{"compound": "the reaction Mo(NH2)I* → Mo(HI)(NH)* on Mo/N-terminated β-Mo2N(001)", "method": "r2SCAN+rVV10//rev-vdW-DF2", "remark": "the same calculation in rev-vdW-DF2 missed its lab check; the program warned about an electronic state; a lower path, on which other bonds change too, may exist; the barrier may be too low, as DFT didn't follow the whole path", "intrinsic activation energy of the surface step, from the adsorbed reactant [eV]": 3.49}
{"compound": "GaEt3 adsorbed on bare Ti(0001)", "system": "coverage 0.84 per nm², reacted: split into GaC2H5 (on Ti), 2 × C2H2 (on Ti) and 6 × H (on Ti), 2 Ga-C and 6 C-H bonds opened", "method": "rev-vdW-DF2", "remark": "the same calculation in r2SCAN+rVV10 missed its lab check; the program warned about an electronic state; other products may be lower", "reactive chemisorption energy, gas-phase reference (negative = exothermic) [eV]": -9.90}
{"compound": "isolated Mo adatom on W(100)", "method": "transition-state theory on RPBE with r2SCAN+rVV10's prefactor", "remark": "the same calculation in r2SCAN+rVV10 missed its lab check on barriers", "hop frequency per pathway in the second easiest direction at 25 °C [s⁻¹]": 5.6e-25, "hop frequency per pathway in the second easiest direction at 100 °C [s⁻¹]": 1.5e-17, "hop frequency per pathway in the second easiest direction at 250 °C [s⁻¹]": 4.3e-09, "hop frequency per pathway in the second easiest direction at 400 °C [s⁻¹]": 0.00021}
{"compound": "β-Si3N4(0001) surface with 6.0 NH2/nm² and 6.0 NH/nm²", "system": "reaction N-AlMe(OiPr)* + NH3 → N-Al(NH2)(OiPr)* + CH4 (co-reactant's ligand exchange; following N-H* + AlMe2(OiPr) → N-AlMe(OiPr)* + CH4; the grafted Al is bonded to one N and two NH2 of the surface), 1.50 nm² surface cell", "method": "transition-state theory on HSE06-D3(BJ)//r2SCAN+rVV10", "remark": "r2SCAN+rVV10 missed its lab check on barriers; a lower path may exist", "log10 k (s⁻¹) for barrier crossing from the adsorbed state, 300 °C": 3.5, "log10 k (s⁻¹) for barrier crossing from the adsorbed state, 400 °C": 4.9}
{"compound": "aqueous conversion of [Cu(C5H7O2)(OH)]⁻ (T-shaped, singlet, ligand bound by 2 carbonyl O) to [Cu(C5H7O2)(OH)]⁻ (linear, singlet, ligand bound by 1 C)", "system": "ligand, in any protonation state: acetylacetonate", "method": "LC-ωPBE-D3(BJ)/SMD//B3LYP-D4 with no outer waters", "remark": "not checked against measurements", "Gibbs energy change under standard-state conditions at 25 °C [kJ/mol]": -6.0}
{"compound": "amorphous TiO2 with 4.1 OH per nm²", "system": "reaction Ru(tmm)(CO)3 → Ru(tmm)(CO)2* + CO (Ru(tmm)(CO)3 = tricarbonyl(trimethylenemethane)ruthenium), 1.46 nm² cell", "method": "optB88-vdW//r2SCAN+rVV10", "remark": "r2SCAN+rVV10 missed its lab check on barriers; a lower path may exist; one patch of a glass that a learned potential made", "activation energy E_a referenced to the adsorbed state [eV]": 1.71, "ΔE_TS (vs. separated reactants) [eV]": 0.72}
{"compound": "hydroxylated monoclinic ZrO2(-111), with 4.5 bridging OH per nm²", "system": "tricarbonyl(trimethylenemethane)ruthenium adsorbed on a full inhibitor layer of butylphosphonic acid (bound by BuPO3H2 + OH* → PC4H10O3* + H2O; 4.5 per nm²), 1.33 nm² cell", "method": "transition-state theory on ωB97M-V//r2SCAN+rVV10", "remark": "not checked against measurements; the reference layer relaxed to a lower form; with estimated vibrations", "k_B T² d ln k_des/dT for molecular desorption at 250 °C [eV]": 0.58, "log10 of the rate constant for non-dissociative desorption in s⁻¹ at 150 °C": 10.6, "log10 of the rate constant for non-dissociative desorption in s⁻¹ at 250 °C": 11.9, "log10 of the rate constant for non-dissociative desorption in s⁻¹ at 350 °C": 12.8}
{"compound": "In-doped anatase TiO2 with 2 In substituting for Ti and 1 oxygen vacancy per 12 formula units", "system": "most stable arrangement identified, P1 cell fully relaxed at 0 GPa", "method": "HSE06 on r2SCAN+rVV10 geometries", "remark": "not checked against measurements", "computed band gap [eV]": 4.31}